Relaxed structures from a DFT study of these cases:
- In on Si's site with added H near the interface of Si4O5N2 on Si(001)
- In on Si's site near the interface of Si4O5N2 on Si(001)

They can include metastable forms and reference structures, such as a clean host or a free molecule. Learned potentials proposed many of the starting structures, and made any amorphous part.

A periodic cell (H6InN22O54Si153, net moment 1 μB), relaxed in HSE06:
236
Lattice="11.5491 0 0 0 11.5491 0 -0.5436 -0.5228 28.8671" pbc="T T T"
O 10.912 7.282 0.161
O 0.386 11.35 0.315
O 3.294 11.317 0.33
Si 10.294 11.417 0.51
Si 9.296 3.832 0.567
O 5.14 6.029 0.602
Si 4.934 11.246 0.622
Si 2.194 3.564 0.66
Si 4.565 7.538 0.666
Si 5.181 3.289 0.827
Si 9.469 7.444 0.995
Si 2.266 7.585 1.028
Si 1.839 11.35 1.123
Si 9.559 1.785 1.817
O 5.542 8.072 1.854
Si 5.46 5.239 2.04
Si 1.791 5.525 2.032
Si 9.549 9.575 1.961
Si 5.472 1.455 2.127
Si 1.837 1.827 2.231
Si 9.373 5.513 2.22
Si 5.522 9.663 2.29
Si 1.81 9.423 2.383
Si 7.572 1.715 3.25
Si 11.351 1.857 3.407
Si 7.382 5.604 3.407
Si 11.396 5.558 3.421
Si 7.609 9.65 3.383
Si 3.641 5.561 3.51
Si 11.33 9.454 3.514
Si 3.692 1.72 3.629
Si 3.679 9.567 3.741
Si 7.48 3.644 4.712
Si 7.488 7.608 4.693
Si 7.572 -0.067 4.808
Si 11.373 3.702 4.847
Si 11.346 7.496 4.806
Si 11.355 11.448 4.778
Si 3.691 3.683 4.909
Si 3.688 7.513 4.872
Si 3.632 11.447 5.053
Si 9.398 3.699 6.124
Si 9.395 7.53 6.122
Si 1.655 -0.114 6.25
Si 9.465 -0.104 6.18
Si 1.737 3.681 6.224
Si 5.636 3.669 6.202
Si 1.724 7.531 6.18
Si 5.634 7.554 6.176
Si 5.651 11.426 6.214
Si 9.44 1.808 7.538
Si 5.639 5.621 7.537
Si 9.405 5.615 7.504
Si 1.696 9.472 7.525
Si 5.609 9.479 7.54
Si 9.432 9.478 7.49
Si 1.71 1.784 7.603
Si 5.616 1.769 7.582
Si 1.734 5.623 7.565
Si 3.669 1.76 8.907
Si 7.533 1.777 8.919
Si 11.337 1.798 8.928
Si 3.69 5.627 8.899
Si 7.532 5.618 8.92
Si 11.329 5.615 8.89
Si 3.639 9.495 8.855
Si 7.529 9.49 8.897
Si 11.339 9.484 8.887
Si 3.647 7.59 10.229
Si 7.54 7.566 10.244
Si 11.343 7.564 10.226
Si 3.642 -0.164 10.259
Si 7.529 -0.144 10.284
Si 11.339 -0.14 10.264
Si -0.183 3.7 10.284
Si 3.677 3.679 10.255
Si 7.516 3.687 10.268
Si 1.718 -0.138 11.63
Si 5.564 -0.119 11.619
Si 9.432 3.644 11.608
Si 1.764 3.668 11.631
Si 5.592 3.696 11.623
Si 1.706 7.531 11.597
Si 5.587 7.633 11.566
Si 9.452 7.594 11.62
Si 9.443 -0.155 11.671
Si 9.477 5.607 12.844
Si 5.527 5.699 12.857
Si 1.695 9.464 12.918
Si 1.741 1.761 13.05
Si 5.56 1.774 13.015
Si 9.442 1.758 13.043
Si 1.754 5.596 12.965
Si 5.743 9.533 12.96
Si 9.434 9.486 13.061
Si 7.51 5.762 14.043
Si -0.215 5.431 14.25
Si 3.688 5.693 14.331
Si -0.189 1.704 14.43
Si 7.485 1.718 14.369
Si 3.668 1.877 14.433
Si -0.156 9.407 14.389
Si 7.542 9.619 14.534
In 3.65 9.488 14.62
Si 7.34 3.841 15.29
Si -0.107 7.352 15.532
Si 7.517 7.527 15.592
Si 3.605 3.836 15.74
Si -0.169 -0.244 15.798
Si -0.266 3.601 15.835
Si 3.741 0.096 15.909
Si 3.748 7.37 15.991
Si 7.61 -0.002 16.06
Si 9.073 3.855 16.762
Si 5.64 4.41 16.803
Si 9.489 7.076 16.771
Si 5.802 6.74 16.984
Si 1.674 6.828 16.969
Si 1.718 0.27 17.051
H 1.514 1.754 17.071
Si 1.689 4.349 17.08
Si 5.573 0.016 17.349
N 9.302 5.426 17.42
Si 9.693 -0.039 17.472
O 8.315 2.764 17.805
O 5.354 10.147 18.209
O 1.37 7.821 18.251
O 6.048 3.941 18.358
N 9.759 7.637 18.405
O 9.469 10.233 18.445
O 10.261 1.106 18.537
N 5.687 1.354 18.499
O 6.316 6.95 18.527
Si 6.923 2.608 18.649
O 1.987 3.693 18.564
Si 9.707 6.016 18.953
Si 1.851 -0.034 19.378
Si 9.389 8.943 19.415
O 11.14 5.467 19.473
N 3.565 -0.085 19.634
O 3.42 8.684 19.558
Si 4.429 9.958 19.552
Si 1.817 8.379 19.693
Si 4.552 1.332 19.83
Si 7.158 7.068 19.905
Si 10.874 1.317 20.046
N 1.05 1.495 19.983
N 7.808 8.677 20.022
Si 1.927 3.044 20.051
N 8.502 5.934 20.139
N 1.198 9.998 20.053
O 7.422 2.339 20.155
N 3.486 2.532 20.6
O 1.369 7.115 20.698
O 10.388 9.027 20.743
O 7.555 -0.293 20.842
Si 0.454 5.719 20.828
O 5.416 9.713 20.807
O 10.612 -0.014 20.911
O 10.147 2.484 20.908
O 1.331 4.311 20.979
H 6.16 6.85 20.954
Si 7.016 9.749 21.078
Si -0.091 10.191 21.177
Si 7.05 1.195 21.267
N 5.371 1.175 21.381
Si 9.026 5.649 21.743
N 10.757 5.884 22.04
H 2.909 0.524 22.109
Si 3.878 1.621 22.1
O 8.648 4.157 22.23
Si 9.26 2.668 22.276
O 8 1.659 22.487
O 8.095 6.687 22.57
O 7.305 9.26 22.608
O 0.546 10.366 22.67
Si 7.219 7.809 23.32
O 5.633 7.422 23.373
O 10.182 2.44 23.573
O 3.941 2.056 23.669
H 1.269 4.754 23.728
Si 10.957 6.168 23.729
O 10.793 7.748 24.088
Si 1.007 10.885 24.162
H 7.078 4.373 24.348
N 0.853 5.461 24.317
O 3.226 8.078 24.346
O 2.507 -0.058 24.375
O 9.642 5.541 24.459
O 0.046 0.539 24.629
Si 4.707 7.506 24.695
Si 3.576 1.041 24.927
Si 10.487 1.658 24.948
N 7.821 7.748 24.924
N 0.881 9.479 25.126
N 7.111 4.951 25.175
Si 8.38 6.091 25.316
O 4.905 0.263 25.426
O 4.609 6.024 25.38
Si 10.908 8.754 25.358
Si 2.194 8.491 25.548
O 9.785 9.906 25.462
O 9.209 0.913 25.607
N 5.371 8.616 25.83
O 11.004 2.767 25.991
Si 1.343 5.543 25.968
Si 7.051 8.831 26.04
N 7.265 10.552 26.035
O 3.036 1.95 26.149
Si 5.738 5.143 26.173
O 1.808 7.068 26.222
Si 8.895 11.014 26.256
O 2.472 4.465 26.392
Si 5.919 -0.086 26.658
O 10.895 7.91 26.73
O 2.953 9.366 26.66
N 5.096 3.675 26.801
N 8.871 6.166 26.939
Si 3.401 3.291 27.018
N -0.003 5.248 27.007
Si 4.447 9.096 27.18
O 6.466 1.294 27.308
Si -0.404 3.61 27.352
O 6.3 6.027 27.425
Si 10.46 6.508 27.425
O 7.447 8.38 27.554
O 9.215 11.017 27.849
Si 6.066 2.748 27.933
Si 7.63 6.797 27.942
N 5.088 10.534 27.885
O 0.708 2.84 28.221
O 4.37 7.896 28.24
O 9.873 3.589 28.313
O 7.42 3.423 28.495
H 1.206 7.295 28.538
N 3.182 2.998 28.732

A periodic cell (H6InN22O54Si153, charge +1), relaxed in HSE06:
236
Lattice="11.5491 0 0 0 11.5491 0 -0.5436 -0.5228 28.8671" pbc="T T T"
O 10.91 7.278 0.164
O 0.383 11.347 0.323
O 3.293 11.319 0.34
Si 10.291 11.416 0.506
Si 9.292 3.831 0.563
O 5.136 6.026 0.605
Si 4.934 11.246 0.619
Si 2.19 3.562 0.66
Si 4.564 7.536 0.667
Si 5.176 3.284 0.823
Si 9.466 7.441 0.99
Si 2.263 7.582 1.025
Si 1.836 11.348 1.125
Si 9.555 1.785 1.818
O 5.534 8.067 1.863
Si 5.456 5.235 2.04
Si 1.787 5.523 2.036
Si 9.543 9.572 1.958
Si 5.472 1.453 2.129
Si 1.833 1.826 2.237
Si 9.37 5.511 2.22
Si 5.52 9.66 2.291
Si 1.806 9.417 2.384
Si 7.57 1.714 3.25
Si 11.346 1.856 3.407
Si 7.38 5.6 3.405
Si 11.39 5.555 3.421
Si 7.607 9.649 3.38
Si 3.637 5.557 3.51
Si 11.324 9.454 3.51
Si 3.69 1.718 3.629
Si 3.675 9.566 3.741
Si 7.477 3.642 4.712
Si 7.485 7.606 4.689
Si 7.568 -0.07 4.806
Si 11.344 7.495 4.803
Si 11.351 11.445 4.777
Si 3.687 3.68 4.91
Si 11.367 3.7 4.851
Si 3.686 7.51 4.87
Si 3.629 11.444 5.054
Si 9.391 3.696 6.125
Si 9.39 7.529 6.116
Si 9.459 -0.105 6.177
Si 1.732 3.679 6.223
Si 5.633 3.668 6.2
Si 1.721 7.529 6.176
Si 5.632 7.553 6.171
Si 1.649 11.435 6.247
Si 5.649 11.425 6.211
Si 9.434 1.802 7.537
Si 5.636 5.62 7.531
Si 9.406 5.616 7.5
Si 1.696 9.47 7.519
Si 5.607 9.477 7.533
Si 9.431 9.475 7.483
Si 1.707 1.781 7.6
Si 5.611 1.766 7.578
Si 1.734 5.622 7.561
Si 3.638 9.494 8.849
Si 3.664 1.763 8.902
Si 7.523 1.776 8.919
Si 11.33 1.8 8.923
Si 3.689 5.623 8.893
Si 7.531 5.615 8.913
Si 11.33 5.614 8.887
Si 7.526 9.489 8.892
Si 11.335 9.485 8.883
Si 3.638 -0.165 10.248
Si 3.65 7.588 10.217
Si 7.552 7.562 10.231
Si 11.349 7.565 10.219
Si 7.528 -0.152 10.28
Si 11.335 -0.139 10.252
Si -0.182 3.701 10.279
Si 3.676 3.678 10.251
Si 7.516 3.686 10.264
Si 1.711 -0.127 11.624
Si 5.549 -0.118 11.625
Si 9.432 3.646 11.603
Si 1.763 3.671 11.625
Si 5.591 3.693 11.617
Si 1.714 7.531 11.597
Si 5.59 7.621 11.556
Si 9.456 7.591 11.618
Si 9.44 -0.148 11.671
Si 9.484 5.605 12.843
Si 5.533 5.691 12.852
Si 1.697 9.473 12.896
Si 5.764 9.518 12.931
Si 1.739 1.768 13.048
Si 5.561 1.775 13.017
Si 9.442 1.763 13.042
Si 1.759 5.596 12.964
Si 9.44 9.488 13.045
Si 7.514 5.761 14.04
Si -0.209 5.432 14.251
Si 3.694 5.692 14.327
Si -0.188 1.712 14.43
Si 7.486 1.72 14.37
Si 3.664 1.882 14.432
Si -0.149 9.412 14.406
In 3.649 9.499 14.634
Si 7.533 9.62 14.55
Si 7.347 3.843 15.29
Si -0.099 7.352 15.532
Si 7.527 7.523 15.589
Si 3.612 3.839 15.743
Si -0.17 -0.232 15.8
Si -0.261 3.607 15.839
Si 3.733 0.105 15.913
Si 3.77 7.367 15.983
Si 7.609 0.005 16.063
Si 9.077 3.856 16.767
Si 5.649 4.408 16.805
Si 9.496 7.076 16.778
Si 5.815 6.738 16.99
Si 1.681 6.839 16.971
Si 1.711 0.282 17.063
H 1.503 1.766 17.065
Si 1.699 4.351 17.085
Si 5.569 0.018 17.356
N 9.306 5.428 17.42
Si 9.695 -0.035 17.483
O 8.317 2.761 17.799
O 1.379 7.831 18.246
O 5.354 10.146 18.205
O 6.056 3.942 18.356
N 9.763 7.639 18.406
O 9.47 10.231 18.441
O 10.265 1.109 18.54
N 5.687 1.357 18.496
O 6.325 6.953 18.527
O 1.994 3.695 18.564
Si 6.928 2.606 18.652
Si 9.71 6.018 18.959
Si 1.855 -0.03 19.39
Si 9.391 8.944 19.419
O 11.146 5.471 19.47
N 3.57 -0.083 19.63
O 3.424 8.685 19.557
Si 4.433 9.959 19.555
Si 1.821 8.383 19.696
Si 4.555 1.335 19.835
Si 7.161 7.069 19.912
N 1.053 1.499 19.984
N 7.811 8.678 20.024
Si 10.878 1.321 20.054
Si 1.932 3.048 20.056
N 8.504 5.935 20.14
N 1.202 10.002 20.055
O 7.429 2.335 20.153
N 3.49 2.534 20.602
O 1.371 7.118 20.694
O 10.393 9.028 20.741
O 7.56 -0.292 20.842
Si 0.455 5.722 20.831
O 5.421 9.716 20.806
O 10.616 -0.014 20.912
O 10.15 2.488 20.912
O 1.333 4.314 20.977
H 6.155 6.851 20.953
Si 7.02 9.751 21.083
Si -0.088 10.192 21.182
Si 7.055 1.195 21.271
N 5.376 1.178 21.381
Si 9.027 5.651 21.748
N 10.759 5.887 22.04
H 2.915 0.524 22.107
Si 3.884 1.623 22.105
O 8.647 4.159 22.23
Si 9.262 2.672 22.281
O 8.004 1.661 22.49
O 8.094 6.693 22.565
O 7.306 9.263 22.611
O 0.55 10.362 22.671
Si 7.218 7.811 23.323
O 5.633 7.425 23.373
O 10.184 2.447 23.577
O 3.944 2.056 23.673
H 1.252 4.734 23.738
Si 10.959 6.168 23.731
O 10.796 7.746 24.094
Si 1.008 10.884 24.165
H 7.074 4.372 24.349
N 0.852 5.458 24.318
O 3.224 8.081 24.348
O 2.507 -0.059 24.375
O 9.638 5.541 24.455
O 0.043 0.537 24.624
Si 4.705 7.506 24.695
Si 3.576 1.039 24.929
Si 10.488 1.658 24.948
N 7.821 7.747 24.925
N 0.88 9.481 25.132
N 7.109 4.949 25.176
Si 8.378 6.089 25.315
O 4.904 0.262 25.43
O 4.606 6.024 25.381
Si 10.908 8.755 25.363
O 9.784 9.905 25.464
O 9.21 0.915 25.609
Si 2.193 8.49 25.55
N 5.371 8.615 25.832
O 11.012 2.762 25.992
Si 1.341 5.542 25.968
Si 7.051 8.83 26.041
N 7.266 10.551 26.037
O 3.033 1.946 26.152
Si 5.735 5.143 26.172
O 1.804 7.067 26.224
Si 8.894 11.015 26.254
O 2.468 4.463 26.398
Si 5.921 -0.086 26.659
O 10.892 7.911 26.737
O 2.952 9.361 26.668
N 5.092 3.675 26.803
N 8.869 6.163 26.939
Si 3.398 3.289 27.015
N -0.005 5.246 27.01
Si 4.447 9.094 27.18
O 6.467 1.293 27.312
Si -0.407 3.609 27.35
O 6.296 6.025 27.427
Si 10.457 6.507 27.425
O 7.446 8.378 27.556
O 9.214 11.02 27.85
Si 6.063 2.747 27.93
Si 7.626 6.795 27.938
N 5.087 10.534 27.888
O 0.696 2.838 28.231
O 9.864 3.584 28.306
O 4.374 7.9 28.25
O 7.41 3.426 28.506
H 1.198 7.292 28.538
N 3.176 2.994 28.733

A periodic cell (H7InN22O54Si153, charge -2), relaxed in r2SCAN:
237
Lattice="11.5491 0 0 0 11.5491 0 -0.5436 -0.5228 28.8671" pbc="T T T"
O 10.906 7.293 0.163
O 0.393 11.345 0.275
O 3.298 11.315 0.297
Si 10.299 11.415 0.492
Si 2.193 3.554 0.645
Si 9.292 3.839 0.571
O 5.135 6.021 0.575
Si 4.563 7.533 0.639
Si 4.94 11.249 0.615
Si 5.196 3.278 0.823
Si 9.461 7.449 1.007
Si 2.266 7.59 1.004
Si 1.843 11.347 1.102
Si 9.555 1.783 1.803
O 5.556 8.075 1.81
Si 5.464 5.236 2.025
Si 1.785 5.525 2.003
Si 9.546 9.583 1.957
Si 5.479 1.448 2.123
Si 1.834 1.82 2.213
Si 9.365 5.514 2.224
Si 5.529 9.662 2.275
Si 1.813 9.425 2.369
Si 7.573 1.719 3.249
Si 11.354 1.852 3.395
Si 7.374 5.61 3.404
Si 11.4 5.56 3.41
Si 7.607 9.654 3.383
Si 3.64 5.558 3.49
Si 11.335 9.456 3.507
Si 3.69 1.721 3.618
Si 3.684 9.564 3.729
Si 7.477 3.65 4.713
Si 7.488 7.61 4.698
Si 7.574 -0.063 4.811
Si 11.379 3.701 4.833
Si 11.349 7.496 4.802
Si 11.358 11.449 4.778
Si 3.689 3.684 4.899
Si 3.69 7.51 4.864
Si 3.636 11.447 5.044
Si 9.409 3.703 6.115
Si 9.4 7.529 6.122
Si 9.469 -0.101 6.184
Si 1.74 3.685 6.223
Si 5.63 3.677 6.204
Si 1.728 7.534 6.18
Si 5.631 7.558 6.18
Si 5.65 11.431 6.22
Si 1.663 -0.113 6.252
Si 9.446 1.82 7.537
Si 5.636 5.627 7.547
Si 9.414 5.611 7.5
Si 1.703 9.473 7.532
Si 5.607 9.484 7.549
Si 9.435 9.476 7.489
Si 1.717 1.789 7.607
Si 5.615 1.778 7.588
Si 1.739 5.627 7.569
Si 3.671 1.762 8.923
Si 7.54 1.787 8.919
Si 11.342 1.801 8.936
Si 3.687 5.649 8.921
Si 7.541 5.62 8.916
Si 11.334 5.626 8.891
Si 3.641 9.501 8.875
Si 7.537 9.489 8.894
Si 11.34 9.483 8.886
Si -0.192 7.571 10.242
Si 7.527 7.56 10.242
Si 3.649 -0.159 10.288
Si 7.533 -0.136 10.274
Si 11.349 -0.143 10.271
Si -0.187 3.712 10.289
Si 3.676 3.692 10.267
Si 7.511 3.695 10.282
Si 3.65 7.607 10.274
Si 1.715 -0.163 11.646
Si 5.6 -0.144 11.609
Si 9.431 3.642 11.627
Si 1.759 3.694 11.639
Si 5.585 3.715 11.647
Si 1.703 7.587 11.645
Si 9.447 7.589 11.603
Si 5.609 7.679 11.589
Si 9.445 -0.166 11.664
Si 9.471 5.615 12.856
Si 5.515 5.737 12.871
Si 1.728 1.762 13.018
Si 5.559 1.752 12.99
Si 1.76 5.63 12.979
Si 1.723 9.493 13.025
Si 9.422 9.47 13.05
Si 5.688 9.559 13.027
Si 9.44 1.739 13.053
Si 7.503 5.766 14.064
Si -0.215 5.457 14.264
Si -0.199 9.414 14.343
Si -0.175 1.71 14.439
Si 7.469 1.712 14.372
Si 3.654 1.917 14.367
Si 3.681 5.777 14.369
Si 7.555 9.607 14.474
In 3.722 9.709 14.665
Si 7.327 3.835 15.303
Si -0.112 7.385 15.548
Si 7.499 7.547 15.607
Si 3.595 3.866 15.72
Si -0.225 -0.251 15.781
Si -0.268 3.607 15.833
Si 7.586 -0.046 16.03
Si 3.717 7.492 16.016
Si 3.611 0.507 16.214
Si 9.069 3.851 16.766
Si 5.618 4.41 16.806
Si 9.481 7.085 16.768
Si 1.673 6.823 16.984
Si 5.761 6.75 16.977
H 3.405 1.781 17.144
Si 1.684 4.358 17.055
H 1.93 9.599 17.068
Si 1.691 11.067 17.059
Si 5.586 -0.016 17.345
N 9.294 5.426 17.419
Si 9.65 -0.052 17.453
O 8.328 2.786 17.852
O 5.347 10.097 18.197
O 6.015 3.907 18.364
N 9.765 7.629 18.422
O 1.319 7.67 18.362
O 10.219 1.1 18.523
O 1.945 3.678 18.543
O 6.289 6.926 18.536
O 9.465 10.229 18.465
N 5.769 1.28 18.555
Si 6.928 2.599 18.673
Si 9.709 6.004 18.949
Si 1.822 -0.094 19.358
Si 9.378 8.93 19.42
O 11.133 5.441 19.488
Si 4.413 9.918 19.533
N 3.549 -0.121 19.618
O 3.408 8.636 19.571
Si 1.806 8.319 19.747
Si 4.55 1.293 19.805
N 1.04 1.459 19.929
Si 7.144 7.046 19.896
Si 10.861 1.298 20.012
Si 1.918 3.008 20.014
N 7.791 8.658 20.017
N 8.495 5.913 20.138
N 1.199 9.938 20.128
O 7.41 2.376 20.203
N 3.48 2.506 20.575
O 7.548 -0.303 20.829
Si 0.453 5.673 20.842
O 1.375 7.068 20.794
O 10.347 9.011 20.781
O 5.4 9.694 20.804
O 10.604 -0.027 20.898
O 10.146 2.473 20.892
O 1.321 4.257 20.983
H 6.167 6.827 20.965
Si 7.002 9.738 21.062
Si -0.117 10.17 21.197
Si 7.035 1.184 21.267
N 5.355 1.14 21.389
Si 9.017 5.619 21.736
H 2.873 0.522 22.101
Si 3.859 1.606 22.077
N 10.746 5.835 22.05
O 8.629 4.132 22.244
Si 9.253 2.643 22.257
O 8.004 1.62 22.495
O 8.105 6.663 22.584
O 7.302 9.252 22.6
O 0.482 10.383 22.708
Si 7.226 7.799 23.311
O 5.638 7.404 23.369
O 10.197 2.424 23.549
O 3.916 2.053 23.653
H 1.274 4.737 23.735
Si 10.956 6.145 23.726
O 10.796 7.733 24.075
Si 0.994 10.891 24.18
H 7.075 4.379 24.334
N 0.861 5.452 24.319
O 3.221 8.079 24.334
O 2.509 -0.079 24.379
O 9.652 5.522 24.486
O 0.067 0.561 24.688
Si 4.703 7.503 24.684
Si 3.57 1.039 24.914
Si 10.48 1.672 24.944
N 7.83 7.743 24.919
N 0.872 9.477 25.135
N 7.106 4.948 25.169
Si 8.381 6.083 25.321
Si 10.899 8.748 25.341
O 4.91 0.273 25.412
O 4.594 6.021 25.375
O 9.784 9.913 25.422
Si 2.192 8.497 25.541
O 9.195 0.922 25.589
N 5.372 8.617 25.81
O 10.963 2.804 25.98
Si 1.348 5.546 25.971
Si 7.053 8.828 26.027
N 7.266 10.55 26.012
O 3.024 1.944 26.14
Si 5.73 5.139 26.167
O 1.81 7.075 26.221
Si 8.893 11.015 26.232
O 2.477 4.468 26.396
Si 5.926 -0.084 26.644
O 2.958 9.383 26.642
O 10.871 7.915 26.722
N 5.095 3.666 26.787
N 8.862 6.156 26.948
Si 3.401 3.282 27.015
N 0.002 5.26 27.013
Si 4.45 9.1 27.164
O 6.487 1.294 27.291
Si -0.401 3.621 27.354
O 6.29 6.032 27.414
Si 10.452 6.511 27.429
O 7.444 8.381 27.547
O 9.22 11.01 27.823
Si 6.078 2.747 27.925
N 5.097 10.535 27.869
Si 7.619 6.797 27.952
O 0.731 2.828 28.177
O 4.365 7.878 28.198
O 9.9 3.608 28.344
O 7.442 3.439 28.45
H 1.201 7.321 28.519
N 3.191 2.982 28.725

A periodic cell (H7InN22O54Si153, charge -2), relaxed in r2SCAN:
237
Lattice="11.5491 0 0 0 11.5491 0 -0.5436 -0.5228 28.8671" pbc="T T T"
O 10.907 7.292 0.159
O 0.394 11.348 0.285
O 3.299 11.319 0.308
Si 10.299 11.413 0.502
Si 9.295 3.839 0.563
O 5.136 6.023 0.577
Si 4.563 7.535 0.643
Si 4.94 11.252 0.624
Si 2.195 3.563 0.663
Si 5.192 3.283 0.828
Si 9.464 7.449 1.006
Si 2.266 7.592 1.009
Si 1.843 11.351 1.112
Si 9.559 1.785 1.803
O 5.556 8.073 1.817
Si 5.467 5.241 2.028
Si 1.791 5.531 2.018
Si 9.55 9.579 1.962
Si 5.481 1.453 2.127
Si 1.838 1.823 2.226
Si 9.376 5.512 2.22
Si 5.532 9.661 2.28
Si 1.815 9.425 2.373
Si 7.579 1.714 3.249
Si 11.354 1.854 3.402
Si 7.384 5.606 3.402
Si 11.402 5.559 3.419
Si 7.611 9.651 3.386
Si 3.648 5.562 3.499
Si 11.338 9.454 3.512
Si 3.695 1.718 3.628
Si 3.687 9.563 3.733
Si 7.486 3.645 4.707
Si 7.494 7.607 4.698
Si 7.58 -0.067 4.813
Si 11.383 3.7 4.842
Si 11.354 7.496 4.809
Si 11.363 11.447 4.78
Si 3.697 3.685 4.904
Si 3.697 7.512 4.871
Si 3.642 11.443 5.05
Si 9.407 3.699 6.117
Si 9.403 7.531 6.128
Si 9.474 -0.106 6.186
Si 1.747 3.68 6.228
Si 5.644 3.671 6.199
Si 1.734 7.531 6.186
Si 5.639 7.554 6.181
Si 5.658 11.423 6.221
Si 1.667 11.432 6.254
Si 9.45 1.814 7.535
Si 5.653 5.619 7.54
Si 9.412 5.608 7.503
Si 1.707 9.471 7.537
Si 9.442 9.477 7.503
Si 1.725 1.783 7.61
Si 5.628 1.773 7.582
Si 1.746 5.622 7.573
Si 5.621 9.478 7.554
Si 3.686 1.752 8.917
Si 7.547 1.771 8.918
Si 11.346 1.793 8.931
Si 3.706 5.63 8.908
Si 7.545 5.626 8.927
Si 11.335 5.616 8.894
Si 3.651 9.492 8.872
Si 7.543 9.488 8.914
Si 11.35 9.481 8.901
Si 11.347 7.554 10.239
Si 3.666 -0.166 10.282
Si 7.553 -0.134 10.296
Si 11.347 -0.137 10.276
Si -0.181 3.697 10.286
Si 3.683 3.677 10.262
Si 7.513 3.686 10.262
Si 3.674 7.586 10.252
Si 7.563 7.562 10.268
Si 1.729 -0.162 11.628
Si 5.605 -0.153 11.627
Si 9.424 3.644 11.605
Si 1.766 3.661 11.64
Si 5.594 3.696 11.637
Si 1.717 7.537 11.589
Si 5.624 7.664 11.585
Si 9.462 -0.201 11.696
Si 9.476 7.641 11.655
Si 9.468 5.618 12.826
Si 5.525 5.714 12.86
Si 1.755 9.45 12.915
Si 9.431 1.746 13.026
Si 5.558 1.753 13.012
Si 1.75 5.599 12.964
Si 5.77 9.536 13.033
Si 1.735 1.743 13.051
Si 9.635 9.495 13.167
Si 7.511 5.764 14.051
Si -0.234 5.416 14.238
Si 3.682 5.702 14.343
Si -0.215 1.725 14.423
Si 7.481 1.703 14.373
Si 3.666 1.855 14.44
In 3.725 9.479 14.547
Si 7.651 9.617 14.47
Si 0.147 9.412 14.617
Si 7.335 3.831 15.285
Si -0.135 7.298 15.542
Si 7.51 7.552 15.587
H 1.384 9.385 15.637
Si 3.599 3.825 15.735
Si -0.233 -0.159 15.835
Si -0.266 3.602 15.828
Si 3.696 0.06 15.908
Si 3.711 7.399 15.994
Si 7.595 -0.042 16.052
Si 9.066 3.838 16.759
Si 5.634 4.41 16.799
Si 9.468 7.055 16.757
Si 5.774 6.748 16.958
Si 1.655 6.805 16.971
Si 1.686 0.309 17.053
Si 1.688 4.348 17.085
H 1.58 1.793 17.187
Si 5.547 -0.001 17.318
N 9.262 5.405 17.435
Si 9.648 -0.004 17.486
O 8.306 2.751 17.814
O 5.34 10.136 18.219
O 1.329 7.786 18.273
O 6.039 3.94 18.366
N 9.748 7.626 18.408
N 5.679 1.335 18.505
O 6.287 6.944 18.521
O 9.479 10.249 18.471
O 10.208 1.122 18.595
Si 6.909 2.599 18.645
O 1.976 3.702 18.587
Si 9.69 6.004 18.948
Si 1.827 -0.036 19.361
Si 9.38 8.938 19.403
O 11.12 5.447 19.48
O 3.395 8.672 19.575
Si 4.409 9.947 19.551
N 3.543 -0.097 19.655
Si 1.787 8.371 19.692
Si 4.538 1.316 19.824
Si 7.136 7.063 19.885
N 1.029 1.493 20.017
N 7.793 8.67 20.014
Si 10.854 1.323 20.077
Si 1.91 3.037 20.06
N 8.481 5.926 20.142
N 1.169 9.993 20.055
O 7.405 2.347 20.166
N 3.476 2.527 20.608
O 1.345 7.112 20.726
O 7.549 -0.295 20.832
Si 0.439 5.708 20.828
O 10.358 9.02 20.762
O 5.399 9.704 20.816
O 10.136 2.508 20.935
O 10.591 -0.003 20.965
O 1.319 4.304 21.007
H 6.156 6.849 20.954
Si 7.003 9.747 21.062
Si -0.115 10.187 21.178
Si 7.037 1.191 21.264
N 5.359 1.158 21.392
Si 9.004 5.643 21.737
N 10.736 5.863 22.044
H 2.89 0.524 22.125
Si 3.865 1.616 22.096
Si 9.231 2.678 22.286
O 8.603 4.163 22.258
O 7.985 1.648 22.498
O 8.098 6.686 22.589
O 7.302 9.269 22.605
O 0.539 10.345 22.677
Si 7.22 7.819 23.316
O 5.632 7.423 23.373
O 10.157 2.468 23.589
O 3.923 2.063 23.672
H 1.291 4.782 23.713
Si 10.949 6.162 23.722
O 10.785 7.749 24.072
Si 0.998 10.884 24.155
H 7.066 4.396 24.329
N 0.854 5.468 24.315
O 3.215 8.09 24.341
O 2.502 -0.07 24.391
O 9.65 5.537 24.488
O 0.04 0.55 24.615
Si 4.698 7.515 24.689
Si 3.567 1.044 24.926
Si 10.484 1.672 24.945
N 7.823 7.756 24.925
N 0.867 9.485 25.135
N 7.101 4.957 25.169
Si 8.375 6.095 25.32
Si 10.895 8.757 25.342
O 4.905 0.276 25.424
O 4.59 6.031 25.378
O 9.779 9.919 25.432
Si 2.186 8.504 25.548
O 9.208 0.929 25.617
N 5.367 8.627 25.818
O 11.021 2.775 25.986
Si 1.342 5.551 25.967
Si 7.048 8.837 26.035
N 7.264 10.56 26.022
O 3.02 1.947 26.155
Si 5.725 5.148 26.168
O 1.808 7.079 26.226
Si 8.893 11.019 26.245
O 2.471 4.471 26.395
Si 5.924 -0.076 26.654
O 10.872 7.915 26.718
O 2.95 9.388 26.653
N 5.09 3.675 26.792
N 8.856 6.163 26.947
Si 3.395 3.29 27.022
N -0.004 5.258 27.006
Si 4.444 9.108 27.171
O 6.484 1.303 27.299
Si -0.396 3.616 27.35
O 6.285 6.038 27.417
Si 10.448 6.512 27.424
O 7.438 8.388 27.555
O 9.216 11.003 27.836
Si 6.071 2.756 27.93
N 5.094 10.542 27.878
Si 7.616 6.802 27.954
O 0.72 2.839 28.209
O 4.363 7.886 28.206
O 9.877 3.592 28.305
O 7.426 3.451 28.47
H 1.202 7.314 28.521
N 3.186 2.992 28.733
